Compound, Symmetry, Functional, Result
AuNpSrTe3, "Cmcm, no. 63", r2SCAN+rVV10, EFG Vzz (Sr) -2.35 ×10²¹ V/m²; EFG asymmetry (Sr) 0.13; absolute value of eQV_zz/h at the strontium nucleus 17.3 MHz; Sr NQR frequency ν_NQR (highest line) 2.89 MHz
Ga3Zr4, "P6/mmm, no. 191", r2SCAN, E_form -0.59 eV per atom
C8H10N4NiO6S2, "P-1, no. 2", r2SCAN+rVV10, stiffness coefficient c24 -14.3 GPa; stiffness coefficient c25 3.5 GPa; stiffness coefficient c26 -9.5 GPa; stiffness coefficient c34 -15.3 GPa; stiffness coefficient c35 -9.0 GPa; stiffness coefficient c36 0.9 GPa
Cu3Pd4Te, "Fmmm, no. 69", r2SCAN, average interband dielectric loss factor ε″ over the 800–2500 nm band 32
Sc3ZnN, R-3c, r2SCAN, stiffness coefficient c11 217 GPa; stiffness coefficient c12 66.9 GPa; stiffness coefficient c13 50.2 GPa; stiffness coefficient c33 231 GPa; stiffness coefficient c44 72.0 GPa; stiffness coefficient c14 1.7 GPa
Na4O8Rh3Sc, "R-3m, no. 166", r2SCAN, mean Na Bader volume 7.5 Å^3; mean Sc Bader volume 8.2 Å^3; mean Rh Bader volume 12.3 Å^3; mean O Bader volume 12.4 Å^3
Ge2MnNiSc, "I-4m2, no. 119", r2SCAN, number of electrons in occupied 4s states per Ge atom 1.4; barycentre of the filled part of the Ge 4s band referenced to the Fermi energy -9.68 eV; number of electrons in occupied 4p states per Ge atom 3.3; barycentre of the filled part of the Ge 4p band referenced to the Fermi energy -3.76 eV
MnTa5W4, "P4/mmm, no. 123", r2SCAN, hyperbolic window width 0.00 eV; average interband dielectric loss factor ε″ over the 800–2500 nm band 32
CuMgRhF6, P42nm, r2SCAN, E above hull 109 meV/atom; cohesive energy 4.13 eV per atom; crystal density 4.75 g/cm³
As3GaIr4La2, "P-4m2, no. 115", r2SCAN, bulk modulus K 163 GPa
Ni2PtZn4, I4/mmm, r2SCAN, average QTAIM charge of Ni -0.18 e; average QTAIM charge of Pt -1.07 e; average QTAIM charge of Zn 0.36 e
AlCuNd, "P-62m, no. 189", r2SCAN, number of electrons in occupied 5d states per Nd atom 2.4; barycentre of the filled part of the Nd 5d band referenced to the Fermi energy -2.10 eV; number of electrons in occupied 3d states per Cu atom 9.7; barycentre of the filled part of the Cu 3d band referenced to the Fermi energy -3.40 eV; number of electrons in occupied 3p states per Al atom 2.4; barycentre of the filled part of the Al 3p band referenced to the Fermi energy -2.31 eV